Relaxed structures from a DFT study of these cases:
- an O vacancy with added NH near the interface of amorphous Al2O3 on ZnO(11-20)
- an O vacancy near the interface of amorphous Al2O3 on ZnO(11-20)

They can include metastable forms and reference structures, such as a clean host or a free molecule. Learned potentials proposed many of the starting structures, and made any amorphous part.

A periodic cell (Al50HNO138Zn64, charge +1, net moment 1 μB), relaxed in r2SCAN:
254
Lattice="11.2082 0 0 0 10.4233 0 0 0 24.4161" pbc="T T T"
Zn 7.521 2.713 0.252
O 3.939 7.172 0.517
O 9.687 1.746 0.592
Zn 3.828 5.172 0.621
O 7.565 10.065 0.59
Zn 9.557 10.214 0.595
O 7.55 4.62 0.708
O 3.783 2.09 0.849
Zn 1.866 2.629 0.796
O 1.869 4.628 0.758
O 9.468 7.289 0.845
Zn 1.988 7.922 0.772
Zn 7.634 7.946 0.82
O 1.997 9.823 0.807
Zn 3.742 0.082 0.933
Zn 9.307 5.258 0.943
O 6.726 2.093 2.188
Zn 6.732 0.137 2.297
Zn 10.349 2.532 2.256
O 4.732 4.659 2.29
Zn 6.639 5.218 2.258
Zn 4.826 7.816 2.251
O 4.88 9.805 2.335
O 10.386 9.78 2.348
O 1.041 1.975 2.393
Zn 4.885 2.693 2.393
O 10.414 4.528 2.372
O 1.127 7.188 2.437
O 6.682 7.214 2.358
Zn 10.483 7.825 2.429
Zn 1.034 10.41 2.351
Zn 1.042 5.237 2.469
Zn 7.62 2.633 3.842
O 3.91 1.973 3.947
O 9.478 1.971 3.933
O 7.592 4.604 3.927
O 3.917 7.213 3.91
O 7.617 9.797 3.895
Zn 2.033 2.577 3.979
O 2.034 4.557 4.006
Zn 3.881 5.236 3.957
Zn 9.467 5.177 3.989
O 9.491 7.157 3.999
Zn 2.053 7.845 4.022
Zn 7.627 7.812 3.964
O 2.034 9.814 3.984
Zn 3.909 10.412 3.951
Zn 9.483 10.417 3.959
O 6.718 1.963 5.502
Zn 10.44 2.569 5.537
Zn 4.847 7.8 5.545
Zn 6.715 10.405 5.528
O 1.101 1.956 5.606
Zn 4.851 2.59 5.554
O 10.445 4.547 5.585
O 4.833 4.571 5.562
Zn 1.101 5.184 5.615
Zn 6.702 5.197 5.552
O 1.11 7.162 5.625
O 6.709 7.172 5.598
Zn 10.447 7.79 5.586
O 4.849 9.775 5.559
O 10.433 9.769 5.578
Zn 1.09 10.402 5.591
Zn 7.67 2.558 7.102
O 7.652 9.745 7.143
O 3.922 1.943 7.171
O 9.531 1.927 7.184
Zn 2.052 2.564 7.209
O 2.061 4.543 7.221
O 7.656 4.536 7.167
Zn 3.923 5.177 7.187
Zn 9.526 5.161 7.2
O 9.519 7.137 7.208
O 3.927 7.153 7.182
Zn 2.058 7.779 7.229
Zn 7.654 7.77 7.204
O 2.042 9.755 7.2
Zn 3.907 10.386 7.16
Zn 9.517 10.37 7.212
O 6.742 1.915 8.742
Zn 10.485 2.51 8.788
Zn 4.878 2.563 8.759
O 4.873 4.544 8.825
O 10.472 4.492 8.812
Zn 1.128 5.137 8.834
Zn 6.746 5.145 8.771
Zn 4.866 7.766 8.79
Zn 10.489 7.772 8.781
O 4.858 9.74 8.768
O 10.455 9.742 8.843
Zn 1.11 10.379 8.809
Zn 6.724 10.351 8.756
O 1.154 1.935 8.863
O 1.136 7.117 8.864
O 6.737 7.118 8.866
Zn 7.723 2.445 10.304
O 7.699 9.715 10.342
Zn 3.885 10.381 10.346
O 9.591 1.845 10.441
O 3.989 1.941 10.388
O 7.711 4.478 10.413
Zn 3.881 5.144 10.402
Zn 9.624 5.129 10.431
O 3.948 7.118 10.418
O 9.56 7.089 10.384
Zn 7.713 7.761 10.432
O 2.035 9.718 10.4
Zn 2.114 2.525 10.482
O 2.03 4.519 10.474
Zn 2.075 7.756 10.455
Zn 9.588 10.259 10.544
Zn 6.624 5.222 11.881
O 4.905 9.764 11.917
O 6.797 1.844 12.013
Zn 10.67 2.351 11.995
Zn 6.788 10.229 12.024
Zn 4.874 2.487 12.059
H 8.324 4.024 12.053
O 10.528 4.341 12.09
O 4.855 4.513 12.085
Zn 10.446 7.603 12.087
Zn 4.814 7.79 12.053
Zn 1.189 10.231 12.142
O 1.322 1.783 12.16
Zn 1.19 5.099 12.186
O 1.225 7.147 12.226
O 6.692 7.122 12.222
O 10.51 9.594 12.205
O 8.045 4.079 12.992
N 9.229 6.541 13.23
O 8.025 9.314 13.191
O 2.659 9.41 13.201
O 9.32 1.531 13.403
O 3.742 1.623 13.386
Al 7.753 2.353 13.428
O 2.454 4.177 13.396
O 3.749 6.789 13.409
Al 4.138 10.333 13.52
Al 3.984 5.034 13.617
Al 7.773 7.622 13.605
Al 2.279 7.762 13.58
Al 9.85 4.843 13.736
Al 2.183 2.397 13.786
Al 9.576 9.925 13.898
O 0.552 2.887 14.373
O 0.249 5.56 14.401
O 5.517 9.974 14.469
O 11.086 0.234 14.609
Al 10.396 1.921 14.85
O 6.784 2 14.816
O 9.873 8.273 14.816
O 4.926 4.229 14.857
O 9.47 3.709 15.075
O 1.352 8.138 15.095
Al 11.152 7.088 15.208
Al 1.301 4.341 15.339
O 7.437 7.354 15.347
Al 6.781 0.248 15.391
O 8.553 10.393 15.505
O 2.426 0.404 15.677
O 2.746 5.547 15.719
Al 0.999 9.874 15.722
O 2.525 2.991 15.77
Al 6.165 3.217 15.968
Al 3.794 4.154 16.275
O 6.88 4.856 16.251
O 4.933 7.72 16.33
Al 8.909 7.742 16.299
Al 6.246 6.509 16.449
O 10.13 1.813 16.604
O 10.275 6.641 16.659
Al 9.954 3.565 16.796
Al 3.171 1.504 16.858
O 4.661 2.68 16.927
O 0.347 4.361 16.884
Al 3.428 6.753 16.995
O 6.329 0.084 17.074
Al 9.439 0.168 17.092
O 11.093 9.727 17.204
O 7.291 2.749 17.353
O 4.578 5.391 17.462
Al 5.013 9.124 17.631
O 1.711 6.829 17.731
O 8.698 8.802 17.671
O 3.91 0.055 17.835
Al 7.434 4.582 17.923
Al 0.167 5.911 18.011
O 7.214 6.598 17.985
Al 7.026 1.266 18.239
O 9.198 4.441 18.159
O 2.149 1.616 18.421
O 3.874 7.886 18.433
O 8.676 0.736 18.624
O 2.788 4.174 18.849
Al 7.582 8.102 18.879
Al 11.099 9.037 18.87
Al 4.511 4.517 19.047
Al 1.326 3.062 19.107
O 10.675 7.313 19.136
O 6.133 9.111 19.143
Al 2.824 0.157 19.2
O 6.266 4.183 19.233
Al 2.348 7.667 19.162
O 1.626 9.261 19.306
O 10.867 2.393 19.369
O 0.394 4.755 19.42
Al 9.969 3.952 19.761
O 6.28 1.486 19.918
Al 9.683 1.267 20.095
O 10.381 9.953 20.201
O 8.639 2.782 20.31
Al 6.967 3.142 20.529
O 2.169 6.652 20.498
O 8.145 7.736 20.498
Al 5.722 10.266 20.452
Al 2.32 4.821 20.68
Al 9.789 6.967 20.663
O 3.915 10.318 20.653
O 4.186 4.748 20.786
O 1.785 3.048 20.869
O 9.472 5.235 20.915
O 6.871 4.391 21.811
O 11.031 7.639 21.777
O 6.643 9.66 21.835
O 1.382 0.177 22.029
O 10.14 1.185 21.976
Al 10.879 9.937 21.967
Al 5.279 5.092 22.114
O 5.453 6.853 22.144
Al 7.098 7.792 22.119
Al 1.65 1.983 22.21
Al 1.599 7.1 22.159
Al 3.136 10.123 22.342
O 1.828 5.277 22.373
Al 8.645 4.947 22.518
O 2.928 8.283 22.538
O 3.301 1.586 22.726
O 8.48 6.8 22.782
O 8.773 3.3 23.112
Al 10.117 2.277 23.376
Al 4.575 7.931 23.409
O 0.674 2.792 23.497
O 4.622 4.179 23.508
O 10.169 9.229 23.45
O 6.126 1.582 23.628
O 10.295 5.321 23.601
Al 10.226 7.368 23.562
O 4.517 9.818 23.573
Al 6.363 10.171 23.606
Al 4.556 2.403 23.675
Al 0.838 5.071 23.777
O 6.389 8.256 23.81
O 0.871 6.987 23.925

A periodic cell (Al50HNO138Zn64, charge +1, net moment 1 μB), relaxed in r2SCAN:
254
Lattice="11.2082 0 0 0 10.4233 0 0 0 24.4161" pbc="T T T"
Zn 7.517 2.713 0.25
O 3.936 7.17 0.518
O 9.691 1.742 0.593
Zn 3.824 5.17 0.616
O 7.564 10.064 0.589
Zn 9.557 10.212 0.596
O 7.546 4.625 0.695
O 3.782 2.089 0.85
Zn 1.865 2.626 0.797
O 1.866 4.624 0.759
O 9.467 7.288 0.85
Zn 1.985 7.919 0.773
Zn 7.633 7.946 0.818
O 1.996 9.82 0.813
Zn 3.741 0.082 0.933
Zn 9.304 5.256 0.948
O 6.727 2.096 2.189
Zn 6.636 5.22 2.248
Zn 4.824 7.818 2.248
Zn 6.733 0.14 2.296
Zn 10.348 2.53 2.257
O 4.73 4.659 2.285
O 4.88 9.807 2.335
O 1.041 1.974 2.397
Zn 4.885 2.694 2.392
O 10.411 4.527 2.375
O 1.124 7.188 2.44
O 6.68 7.215 2.357
Zn 10.481 7.825 2.433
O 10.385 9.779 2.352
Zn 1.033 10.41 2.355
Zn 1.038 5.236 2.468
Zn 7.619 2.636 3.846
O 3.912 1.976 3.948
O 9.478 1.972 3.936
O 7.588 4.607 3.915
Zn 3.876 5.239 3.948
O 3.912 7.216 3.906
O 7.617 9.801 3.895
Zn 3.909 10.415 3.948
Zn 2.034 2.58 3.981
O 2.029 4.56 4.007
Zn 9.462 5.178 3.991
O 9.488 7.159 4.006
Zn 2.049 7.847 4.024
Zn 7.623 7.817 3.959
O 2.034 9.816 3.99
Zn 9.482 10.418 3.962
O 6.721 1.971 5.51
Zn 10.441 2.572 5.536
Zn 6.697 5.201 5.54
Zn 4.843 7.805 5.537
Zn 6.714 10.415 5.527
O 1.103 1.96 5.61
Zn 4.854 2.599 5.554
O 4.827 4.578 5.553
O 10.441 4.551 5.586
Zn 1.096 5.185 5.617
O 1.107 7.165 5.631
O 6.705 7.179 5.594
Zn 10.446 7.791 5.589
O 4.85 9.779 5.556
O 10.436 9.769 5.581
Zn 1.093 10.408 5.596
Zn 7.67 2.563 7.12
O 7.652 4.541 7.144
O 7.66 9.761 7.14
O 3.927 1.95 7.173
O 9.539 1.931 7.188
Zn 2.058 2.572 7.212
O 2.05 4.551 7.227
Zn 3.913 5.183 7.178
Zn 9.518 5.153 7.205
O 9.515 7.135 7.218
O 3.921 7.162 7.178
Zn 2.053 7.785 7.229
Zn 7.654 7.789 7.191
O 2.041 9.761 7.209
Zn 3.908 10.395 7.154
Zn 9.525 10.376 7.213
Zn 6.731 5.168 8.748
O 6.767 1.927 8.772
Zn 10.496 2.533 8.78
Zn 4.902 2.567 8.755
O 4.866 4.545 8.794
O 10.479 4.516 8.818
Zn 10.465 7.747 8.782
Zn 4.899 7.779 8.761
O 4.869 9.75 8.755
Zn 1.112 10.385 8.819
Zn 6.737 10.371 8.759
O 1.16 1.939 8.868
Zn 1.138 5.143 8.853
O 1.125 7.133 8.883
O 6.764 7.144 8.856
O 10.46 9.721 8.851
O 7.686 4.529 10.335
O 7.709 9.692 10.33
Zn 3.91 10.397 10.334
O 3.999 1.95 10.385
O 9.595 1.893 10.434
Zn 7.722 2.544 10.355
Zn 3.942 5.123 10.415
O 3.997 7.105 10.39
Zn 2.176 7.759 10.402
O 2.054 9.714 10.405
Zn 2.131 2.561 10.471
O 2.059 4.55 10.485
Zn 9.583 5.005 10.472
O 9.59 7.058 10.495
Zn 7.692 7.737 10.465
Zn 9.549 10.344 10.493
Zn 10.798 7.891 11.722
O 4.925 9.745 11.892
O 6.802 1.836 12.014
Zn 10.66 2.353 12.018
Zn 6.82 5.076 12.026
Zn 4.848 7.758 12.028
Zn 6.807 10.249 12.008
O 1.344 1.826 12.149
Zn 4.894 2.492 12.059
O 10.542 4.345 12.1
O 4.924 4.512 12.072
Zn 1.178 5.071 12.216
O 1.287 7.147 12.224
O 6.691 7.085 12.226
O 10.556 9.716 12.156
Zn 1.281 10.306 12.156
H 9.288 6.533 12.337
O 8.053 4.079 13.113
O 8.065 9.293 13.135
O 2.692 9.411 13.216
N 9.013 6.41 13.318
O 9.324 1.502 13.424
O 3.763 1.603 13.386
Al 7.768 2.401 13.417
O 2.487 4.176 13.385
O 3.779 6.779 13.404
Al 4.188 10.319 13.499
Al 4.031 5.019 13.577
Al 7.665 7.668 13.645
Al 2.327 7.761 13.599
Al 9.718 4.694 13.735
Al 2.214 2.408 13.791
Al 9.59 9.929 13.871
O 0.569 2.855 14.369
O 0.189 5.511 14.364
O 5.58 9.926 14.427
O 11.101 0.202 14.611
O 9.891 8.219 14.703
O 6.801 1.972 14.815
Al 10.41 1.897 14.873
O 4.933 4.226 14.85
O 9.508 3.62 15.143
O 1.36 8.106 15.085
Al 11.159 7.045 15.164
Al 1.276 4.326 15.34
Al 6.8 0.24 15.386
O 7.424 7.392 15.386
O 8.569 10.314 15.507
O 2.435 0.37 15.713
O 2.717 5.535 15.731
Al 1.008 9.844 15.731
O 2.53 2.976 15.755
Al 6.186 3.214 15.948
Al 3.795 4.148 16.256
O 6.885 4.859 16.255
O 4.921 7.714 16.329
Al 8.941 7.788 16.258
Al 6.237 6.503 16.478
O 10.163 1.747 16.634
O 10.287 6.664 16.637
Al 3.181 1.496 16.865
O 4.67 2.677 16.915
Al 9.969 3.499 16.855
O 0.346 4.343 16.901
Al 3.414 6.741 16.998
O 6.333 0.077 17.064
Al 9.439 0.13 17.109
O 11.089 9.674 17.198
O 7.307 2.743 17.348
O 4.574 5.384 17.453
Al 5.013 9.115 17.637
O 1.706 6.828 17.743
O 8.7 8.779 17.676
O 3.928 0.058 17.857
Al 7.436 4.579 17.926
Al 0.159 5.909 18.009
O 7.18 6.574 18.023
Al 7.022 1.262 18.234
O 9.203 4.438 18.172
O 2.151 1.612 18.424
O 3.876 7.875 18.437
O 8.667 0.721 18.629
O 2.785 4.17 18.849
Al 7.579 8.083 18.883
Al 11.105 9.017 18.875
Al 4.509 4.51 19.042
Al 1.325 3.061 19.102
O 10.666 7.299 19.14
O 6.137 9.105 19.142
Al 2.826 0.155 19.208
O 6.261 4.165 19.229
Al 2.354 7.663 19.169
O 1.63 9.256 19.311
O 10.859 2.395 19.352
O 0.395 4.755 19.429
Al 9.969 3.954 19.775
O 6.28 1.479 19.916
Al 9.683 1.262 20.09
O 10.387 9.949 20.197
O 8.64 2.776 20.315
Al 5.723 10.26 20.45
Al 6.966 3.134 20.529
O 2.169 6.65 20.505
O 8.145 7.733 20.506
Al 2.314 4.817 20.677
Al 9.786 6.961 20.67
O 3.916 10.312 20.66
O 4.183 4.745 20.782
O 1.776 3.041 20.867
O 9.47 5.231 20.929
O 6.868 4.386 21.81
O 11.03 7.639 21.78
O 6.642 9.657 21.837
O 1.381 0.172 22.032
O 10.145 1.182 21.972
Al 10.88 9.931 21.966
Al 5.276 5.089 22.109
O 5.451 6.849 22.146
Al 7.097 7.789 22.122
Al 1.647 1.979 22.21
Al 1.598 7.095 22.164
Al 3.135 10.119 22.345
O 1.823 5.27 22.374
Al 8.637 4.942 22.528
O 2.925 8.279 22.544
O 3.298 1.584 22.728
O 8.478 6.798 22.79
O 8.77 3.292 23.114
Al 10.116 2.272 23.375
Al 4.573 7.928 23.411
O 0.672 2.791 23.498
O 4.619 4.178 23.505
O 10.168 9.227 23.452
O 6.123 1.58 23.63
O 10.291 5.316 23.607
Al 10.223 7.365 23.566
O 4.514 9.816 23.576
Al 6.36 10.169 23.606
Al 4.553 2.402 23.674
Al 0.834 5.063 23.778
O 6.386 8.254 23.812
O 0.868 6.981 23.928

A periodic cell (Al50HNO138Zn64, charge +2), relaxed in r2SCAN:
254
Lattice="11.2082 0 0 0 10.4233 0 0 0 24.4161" pbc="T T T"
Zn 7.53 2.707 0.254
O 3.933 7.166 0.516
O 9.688 1.749 0.581
Zn 3.819 5.167 0.625
O 7.564 10.066 0.592
Zn 9.558 10.215 0.594
O 7.552 4.63 0.667
Zn 1.87 2.623 0.802
O 1.861 4.615 0.759
O 9.463 7.288 0.839
Zn 1.981 7.913 0.777
Zn 7.632 7.958 0.84
O 1.991 9.818 0.788
Zn 3.735 0.076 0.944
O 3.786 2.083 0.853
Zn 9.307 5.262 0.961
O 6.731 2.101 2.181
Zn 6.643 5.213 2.237
Zn 6.729 0.145 2.301
Zn 10.347 2.528 2.258
O 4.734 4.657 2.286
Zn 4.822 7.812 2.255
O 4.881 9.803 2.335
O 10.383 9.778 2.342
Zn 1.034 10.403 2.344
O 1.039 1.968 2.392
Zn 4.886 2.693 2.4
O 10.406 4.526 2.382
O 1.117 7.185 2.433
O 6.678 7.209 2.36
Zn 10.474 7.823 2.435
Zn 1.036 5.233 2.474
Zn 7.619 2.639 3.847
O 9.476 1.973 3.935
O 7.582 4.61 3.918
O 3.904 7.212 3.903
O 7.615 9.799 3.89
Zn 3.905 10.414 3.949
O 3.91 1.975 3.952
Zn 2.029 2.576 3.982
O 2.025 4.556 4.013
Zn 3.875 5.235 3.952
Zn 9.458 5.177 4.004
O 9.48 7.157 4.001
Zn 2.041 7.843 4.023
Zn 7.615 7.813 3.97
O 2.031 9.813 3.979
Zn 9.481 10.418 3.955
O 6.718 1.977 5.513
Zn 10.437 2.575 5.539
Zn 6.692 5.203 5.55
Zn 4.832 7.806 5.533
Zn 6.71 10.42 5.514
O 1.1 1.959 5.614
Zn 4.848 2.601 5.56
O 4.82 4.579 5.562
O 10.429 4.552 5.606
Zn 1.087 5.183 5.623
O 1.091 7.162 5.622
O 6.694 7.18 5.604
Zn 10.43 7.791 5.592
O 4.846 9.782 5.557
O 10.433 9.771 5.571
Zn 1.089 10.405 5.586
Zn 7.667 2.585 7.114
O 7.654 9.764 7.127
Zn 3.9 10.401 7.148
O 9.531 1.941 7.195
O 3.925 1.956 7.188
Zn 2.054 2.576 7.212
O 2.036 4.552 7.243
O 7.636 4.562 7.177
Zn 3.9 5.185 7.182
Zn 9.511 5.167 7.228
O 9.493 7.146 7.215
O 3.9 7.164 7.166
Zn 2.028 7.78 7.224
Zn 7.633 7.79 7.207
O 2.041 9.759 7.201
Zn 9.519 10.385 7.196
Zn 4.852 7.798 8.743
Zn 6.724 10.403 8.713
O 6.771 1.957 8.785
Zn 10.494 2.543 8.783
Zn 4.899 2.579 8.765
O 4.853 4.554 8.811
Zn 6.716 5.197 8.778
Zn 10.437 7.765 8.796
O 10.464 9.742 8.826
O 4.86 9.772 8.767
Zn 1.114 10.387 8.803
O 1.159 1.942 8.877
O 10.447 4.52 8.862
Zn 1.11 5.14 8.865
O 1.089 7.124 8.862
O 6.713 7.175 8.89
Zn 7.757 2.628 10.32
O 3.899 7.105 10.348
O 7.729 9.734 10.28
Zn 3.885 10.409 10.333
O 4.006 1.961 10.418
O 7.639 4.602 10.415
Zn 3.912 5.119 10.414
O 9.507 7.078 10.426
Zn 2.048 7.761 10.419
O 2.042 9.726 10.412
O 9.611 1.916 10.464
Zn 2.125 2.541 10.48
O 2.038 4.53 10.509
Zn 9.55 5.083 10.505
Zn 7.683 7.789 10.465
Zn 9.596 10.347 10.473
Zn 6.834 10.421 11.835
Zn 4.737 7.736 11.931
O 4.963 9.766 11.898
O 6.832 1.973 12.007
Zn 10.7 2.426 12.016
Zn 10.524 7.658 11.967
Zn 4.895 2.539 12.067
O 4.907 4.558 12.111
Zn 6.791 5.203 12.104
Zn 1.194 10.248 12.134
O 1.365 1.785 12.182
O 10.525 4.416 12.159
Zn 1.196 5.083 12.228
O 1.231 7.152 12.223
O 10.481 9.64 12.152
O 6.577 7.214 12.432
O 8.054 4.268 13.231
O 2.691 9.396 13.216
O 7.929 9.438 13.16
H 8.47 6.97 13.255
O 9.319 1.563 13.41
Al 7.802 2.539 13.409
O 2.486 4.146 13.44
O 3.729 6.792 13.427
O 3.847 1.572 13.451
N 9.45 6.807 13.457
Al 4.201 10.27 13.471
Al 4.009 5.038 13.615
Al 2.256 7.755 13.585
Al 2.244 2.344 13.818
Al 9.751 4.836 13.789
Al 9.522 9.979 13.765
Al 6.799 8.289 13.888
O 0.605 2.796 14.409
O 0.254 5.5 14.449
O 5.669 9.678 14.409
O 9.8 7.883 14.457
O 11.042 0.126 14.59
O 6.756 1.965 14.738
Al 10.41 1.877 14.853
O 4.944 4.275 14.904
O 1.303 8.116 15.098
O 9.557 3.649 15.15
Al 1.321 4.293 15.336
Al 11.161 7.001 15.28
O 7.299 7.355 15.325
Al 6.854 0.276 15.357
O 8.59 10.309 15.464
O 2.426 0.4 15.656
Al 1.006 9.854 15.714
O 2.56 2.967 15.784
O 2.739 5.526 15.778
Al 6.141 3.183 15.912
Al 3.791 4.148 16.32
O 4.862 7.702 16.305
O 6.912 4.793 16.35
Al 6.127 6.406 16.511
O 10.183 1.718 16.614
Al 8.622 7.426 16.575
O 10.209 6.602 16.686
Al 10.077 3.47 16.841
Al 3.166 1.492 16.861
O 4.679 2.671 16.933
O 0.417 4.335 16.933
O 6.299 0.013 16.99
Al 3.393 6.748 17.008
Al 9.469 0.077 17.077
O 11.139 9.663 17.188
O 7.275 2.559 17.275
O 4.646 5.428 17.467
Al 4.996 9.099 17.624
O 1.695 6.857 17.75
O 8.775 8.819 17.656
O 3.898 0.034 17.829
O 7.322 6.825 17.823
Al 7.494 4.216 17.9
Al 0.182 5.897 18.06
Al 6.995 1.128 18.248
O 9.226 4.34 18.151
O 2.155 1.607 18.413
O 3.902 7.855 18.461
O 8.669 0.681 18.614
O 2.831 4.171 18.784
Al 7.619 8.243 18.901
Al 11.11 8.995 18.866
Al 4.549 4.501 19.045
Al 1.351 3.063 19.09
O 6.144 9.201 19.128
Al 2.819 0.154 19.209
O 6.308 4.125 19.209
O 10.657 7.278 19.152
Al 2.373 7.669 19.194
O 1.634 9.249 19.318
O 10.883 2.378 19.357
O 0.417 4.737 19.448
Al 9.988 3.926 19.79
O 6.274 1.472 19.921
Al 9.694 1.238 20.078
O 10.389 9.929 20.184
O 8.64 2.752 20.28
O 2.179 6.634 20.505
O 8.13 7.752 20.489
Al 5.697 10.281 20.495
Al 6.978 3.108 20.567
Al 2.339 4.813 20.694
Al 9.762 6.957 20.699
O 3.901 10.315 20.661
O 1.833 3.038 20.843
O 4.209 4.738 20.769
O 9.466 5.213 20.914
O 6.868 4.386 21.804
O 11.037 7.637 21.774
O 6.641 9.655 21.842
O 1.381 0.179 22.018
O 10.141 1.171 21.952
Al 10.885 9.923 21.961
Al 5.282 5.086 22.122
O 5.452 6.847 22.142
Al 7.094 7.789 22.131
Al 1.66 1.985 22.2
Al 1.598 7.087 22.172
O 1.832 5.259 22.377
Al 3.124 10.115 22.363
Al 8.653 4.936 22.538
O 2.924 8.275 22.536
O 3.301 1.579 22.731
O 8.506 6.805 22.741
O 8.764 3.27 23.075
Al 10.116 2.263 23.359
Al 4.573 7.925 23.417
O 10.173 9.228 23.447
O 0.669 2.801 23.471
O 4.612 4.174 23.503
O 6.127 1.578 23.614
O 10.284 5.303 23.6
Al 10.232 7.369 23.569
O 4.517 9.809 23.575
Al 6.361 10.168 23.617
Al 4.556 2.397 23.681
Al 0.829 5.041 23.775
O 6.395 8.245 23.813
O 0.867 6.968 23.924
